DFT results

crystal & space group & case & functional & remark & result \\
\hline
O_i defect in amorphous Ga-Zn oxide, cation ratio Ga:Zn = 1:5 & - & at a site where it rests at charge 0 as a peroxide ion, with O bonded to Zn at 2.01 Å, Zn at 2.05 Å, Zn at 2.08 Å, and O bonded to Zn at 2.00 Å, Zn at 2.14 Å, Fermi level at the conduction band minimum, against ½O2 & HISS & a learned potential made the glass; not checked against measurements, and a related check on crystals missed; one site in one model & formation energy (charge 0) 0.57 eV \\
otherwise H-covered GaN(0001) & - & reaction Al(CH3)3(g) + NH2* → NH(Al(CH3)2)* + CH4(g) (exchange with a surface group; the two bonds swap partners) at a surface Ga atom, H on three top atoms in four, a neighbouring Ga bears H, 1.05 nm² cell & r2SCAN+rVV10 & other bonds change too; the surface rearranged as it relaxed & zero-point correction to the activation barrier (from the start of the path) -0.13 eV; zero-point correction to the transition-state energy (relative to the separated reactants) -0.03 eV; zero-point correction to the reaction energy (from the separated reactants to the separated products) 0.00 eV \\
cubic Rh & Fm$\bar{3}$m & Ni on Rh's site at the 1/2⟨110⟩ 60° dislocation, slip vector 1/2⟨110⟩ on (111), line sense along ⟨110⟩, one defect per 8.0 Å of dislocation length & r2SCAN on PBEsol geometries & this method missed its lab check in other metals; relaxed with another moment than this method's & binding energy to the dislocation (positive if they attract) 0.37 eV \\
MeOH adsorbed on β-Si3N4(0001) with 6.0 NH2 and 6.0 NH per nm² & - & intact molecule, surface coverage 0.67 nm^-2 & r2SCAN+rVV10 & - & deformation energy of the surface 0.19 eV; deformation energy of the adsorbate 0.02 eV; interaction energy of the deformed adsorbate and surface -0.74 eV; nonlocal dispersion term of the adsorption energy -0.11 eV; zero-point energy change on adsorption 0.04 eV; highest harmonic wavenumber of the adsorbate 3253 cm-1 \\